Simulation summary

compound, space group, method, result
ThMgSn, I4/mmm, r2SCAN meta-GGA, N_6d(EF) of Th in states/(eV·Th atom) 0.58; N_5f(EF) of Th in states/(eV·Th atom) 0.22; N_5s(EF) of Sn in states/(eV·Sn atom) 0.016; N_5p(EF) of Sn in states/(eV·Sn atom) 0.16
CuSnO5As, "C2/c, monoclinic", r2SCAN meta-GGA, N_3d(EF) of Cu in states/(eV·Cu atom) 0.70; N_5s(EF) of Sn in states/(eV·Sn atom) 0.004; N_5p(EF) of Sn in states/(eV·Sn atom) 0.003; N_4s(EF) of As in states/(eV·As atom) 0.002; N_4p(EF) of As in states/(eV·As atom) 0.003; N_2p(EF) of O in states/(eV·O atom) 0.022
MnV, "Pm-3m, cubic", r2SCAN meta-GGA, N_3d(EF) of V in states/(eV·V atom) 0.69; N_3d(EF) of Mn in states/(eV·Mn atom) 0.35
ZrPd7Ge2, I4/mmm, r2SCAN meta-GGA, N_4d(EF) of Zr in states/(eV·Zr atom) 0.27; N_4d(EF) of Pd in states/(eV·Pd atom) 0.12; N_4s(EF) of Ge in states/(eV·Ge atom) 0.048; N_4p(EF) of Ge in states/(eV·Ge atom) 0.30
Zr4ON, "C2/c, monoclinic", r2SCAN meta-GGA, N_4d(EF) of Zr in states/(eV·Zr atom) 0.82; N_2p(EF) of O in states/(eV·O atom) 0.10; N_2p(EF) of N in states/(eV·N atom) 0.16
MgRh3Ga2, P-3m1, r2SCAN meta-GGA, N_4d(EF) of Rh in states/(eV·Rh atom) 0.31; N_4s(EF) of Ga in states/(eV·Ga atom) 0.018; N_4p(EF) of Ga in states/(eV·Ga atom) 0.089
Zn4MgTh, "P6/mmm, hexagonal", r2SCAN meta-GGA, N_6d(EF) of Th in states/(eV·Th atom) 1.14; N_5f(EF) of Th in states/(eV·Th atom) 0.25; N_3d(EF) of Zn in states/(eV·Zn atom) 0.008
Pt5Cu4Zn, P4/mmm, r2SCAN meta-GGA, N_5d(EF) of Pt in states/(eV·Pt atom) 0.57; N_3d(EF) of Cu in states/(eV·Cu atom) 0.35; N_3d(EF) of Zn in states/(eV·Zn atom) 0.010
Sc4SiTe, "C2/c, monoclinic", r2SCAN meta-GGA, N_3d(EF) of Sc in states/(eV·Sc atom) 0.66; N_3p(EF) of Si in states/(eV·Si atom) 0.11; N_5s(EF) of Te in states/(eV·Te atom) 0.010; N_5p(EF) of Te in states/(eV·Te atom) 0.056
costibite CoSbS, Pmn21, r2SCAN meta-GGA, N_3d(EF) of Co in states/(eV·Co atom) 0.083; N_5s(EF) of Sb in states/(eV·Sb atom) 0.008; N_5p(EF) of Sb in states/(eV·Sb atom) 0.012; N_3p(EF) of S in states/(eV·S atom) 0.022
Al3Zr2Si2, "C2/m, monoclinic", r2SCAN meta-GGA, N_4d(EF) of Zr in states/(eV·Zr atom) 0.74; N_3p(EF) of Al in states/(eV·Al atom) 0.16; N_3p(EF) of Si in states/(eV·Si atom) 0.12
Sn2Li5, "R-3m, rhombohedral", r2SCAN meta-GGA, N_5s(EF) of Sn in states/(eV·Sn atom) 0.013; N_5p(EF) of Sn in states/(eV·Sn atom) 0.43
Ba3Mg4In4, Immm, r2SCAN meta-GGA, N_5d(EF) of Ba in states/(eV·Ba atom) 0.53; N_5s(EF) of In in states/(eV·In atom) 0.018; N_5p(EF) of In in states/(eV·In atom) 0.85
Sc5P4Se, "I4/m, tetragonal", r2SCAN meta-GGA, N_3d(EF) of Sc in states/(eV·Sc atom) 0.32; N_3p(EF) of P in states/(eV·P atom) 0.053; N_4p(EF) of Se in states/(eV·Se atom) 0.040
Ir3Mg3Si8, "F-43m, cubic", r2SCAN meta-GGA, N_5d(EF) of Ir in states/(eV·Ir atom) 0.36; N_3p(EF) of Si in states/(eV·Si atom) 0.39
CoDyC2, "Amm2, orthorhombic", r2SCAN meta-GGA, N_5d(EF) of Dy in states/(eV·Dy atom) 0.24; N_3d(EF) of Co in states/(eV·Co atom) 0.78; N_2p(EF) of C in states/(eV·C atom) 0.13